compound; system; theory; remark; result
β-Si3N4(0001) with 6.0 NH2 and 6.0 NH per nm²; reaction N-H* + GeF4 → N-GeF3* + HF (first ligand exchange), 1.50 nm² cell; transition-state theory on HSE06-D3(BJ)//r2SCAN+rVV10 with a CCSD(T) cluster correction; r2SCAN+rVV10 missed its lab check on barriers; "common logarithm of the reaction rate in s⁻¹ per open site under 1 Torr of reactant gas at 300 °C 4.1; common logarithm of the reaction rate in s⁻¹ per open site under 1 Torr of reactant gas at 400 °C 3.7; base-10 logarithm of the forward reaction rate constant (s⁻¹) from the adsorbed complex at 100 °C 0.9; base-10 logarithm of the forward reaction rate constant (s⁻¹) from the adsorbed complex at 200 °C 3.5; base-10 logarithm of the forward reaction rate constant (s⁻¹) from the adsorbed complex at 300 °C 5.2; base-10 logarithm of the forward reaction rate constant (s⁻¹) from the adsorbed complex at 400 °C 6.4"
hydroxylated α-cristobalite SiO₂(101) (4.9 OH/nm², single silanols); etch step (*NH)SiF(CH3)2 + HF(g) → *NH2 + SiF2(CH3)2(g) (HF breaking the last Si-N back bond), A_cell = 1.63 nm²; transition-state theory on HSE06-D3(BJ)//r2SCAN+rVV10 with a CCSD(T) cluster correction; r2SCAN+rVV10 missed its lab check on barriers; "log10 of the elementary-step rate per free surface site in s⁻¹ from the gas at p = 1 Torr and T = 25 °C -4.5; log10 of the elementary-step rate per free surface site in s⁻¹ from the gas at p = 1 Torr and T = 250 °C -1.4; log10 of the elementary-step rate per free surface site in s⁻¹ from the gas at p = 1 Torr and T = 600 °C 0.3; log10 k (k in s⁻¹, reaction from the adsorbed state, 25 °C) 0.9; log10 k (k in s⁻¹, reaction from the adsorbed state, 250 °C) 5.7"
Ge(001) surface with a 2×1 surface unit cell and Cl termination; "reaction Si2H6(g) + Cl* → SiH3* + SiH3Cl(g) (exchange with a surface group; the two bonds swap partners) at a surface Ge atom, in-plane supercell area 2.56 nm²"; transition-state theory on r2SCAN+rVV10; not checked against measurements; "common logarithm of the barrier-crossing frequency per free site, in s⁻¹, from the gas at 1 Torr and 300 °C -13.5; common logarithm of the barrier-crossing frequency per free site, in s⁻¹, from the gas at 1 Torr and 400 °C -11.2; common logarithm of the barrier-crossing frequency per free site, in s⁻¹, from the gas at 1 Torr and 500 °C -9.5; log10 of the surface reaction rate constant in s⁻¹, starting from the adsorbed state, at 300 °C -5.1; log10 of the surface reaction rate constant in s⁻¹, starting from the adsorbed state, at 400 °C -2.7"
Si(100)-(2×1) with a monolayer of hydrogen (one H on every dimerized Si); reaction Si-H* + SiH3(NMe2) → Si-SiH3* + HNMe2 (ligand exchange on a hydrogen-ended surface), A_cell = 1.18 nm²; transition-state theory on RPBE//r2SCAN+rVV10; not checked against measurements; "common logarithm of the reaction rate in s⁻¹ per open site under 1 Torr of reactant gas at 100 °C -17.3; common logarithm of the reaction rate in s⁻¹ per open site under 1 Torr of reactant gas at 200 °C -13.5; common logarithm of the reaction rate in s⁻¹ per open site under 1 Torr of reactant gas at 300 °C -11.0; common logarithm of the reaction rate in s⁻¹ per open site under 1 Torr of reactant gas at 400 °C -9.3"
otherwise H-saturated Ge(001)(2×1); "reaction SiH3CH3(g) → SiH3* + CH3* (dissociative adsorption; SiH3 goes to the Sn atom and CH3 to the Ge atom) at neighbouring atoms of two dimers in one row (bare Ge and bare Sn), in-plane supercell area 2.56 nm²"; transition-state theory on RPBE//r2SCAN+rVV10; r2SCAN+rVV10 missed its lab check on barriers; "common logarithm of the barrier-crossing frequency per free site, in s⁻¹, from the gas at 1 Torr and 300 °C -13.8; common logarithm of the barrier-crossing frequency per free site, in s⁻¹, from the gas at 1 Torr and 400 °C -11.6; common logarithm of the barrier-crossing frequency per free site, in s⁻¹, from the gas at 1 Torr and 500 °C -9.9"
diamond(100)(2×1) with each dimer atom capped by one H; etch step H2O2(g) → H2O (near the surface, with no covalent bond to it) + O (on a further C and a further H), with the surface's C-H parted (the first reaction of H2O2 near the C-C dimer bond of (*C)2(*CH)CH), 1.01 nm² slab cell; transition-state theory on HSE06-D3(BJ)//r2SCAN+rVV10; "r2SCAN+rVV10 missed its lab check on barriers; another bond may react more easily"; "log10 of the gas-surface reaction rate per open site in s⁻¹ at 1 Torr and 25 °C, gas phase as the initial state -21.5; log10 of the gas-surface reaction rate per open site in s⁻¹ at 1 Torr and 250 °C, gas phase as the initial state -10.8; log10 of the gas-surface reaction rate per open site in s⁻¹ at 1 Torr and 600 °C, gas phase as the initial state -4.8; log10 of the surface reaction rate constant in s⁻¹ at 25 °C, from the adsorbed state -14.2"
α phase of the clean GaAs(001)-c(4×4) surface; "reaction Si2H6(g) → SiH3* + SiH3* (dissociative adsorption; SiH3 goes to the Ga atom and SiH3 to the As atom) at the two atoms of one dimer (bare Ga and bare As), the block's central dimer, A_cell = 1.28 nm²"; transition-state theory on RPBE//r2SCAN+rVV10; r2SCAN+rVV10 missed its lab check on barriers; "common logarithm of the barrier-crossing frequency per free site, in s⁻¹, from the gas at 1 Torr and 400 °C -8.6; common logarithm of the barrier-crossing frequency per free site, in s⁻¹, from the gas at 1 Torr and 550 °C -6.6; common logarithm of the barrier-crossing frequency per free site, in s⁻¹, from the gas at 1 Torr and 700 °C -5.2"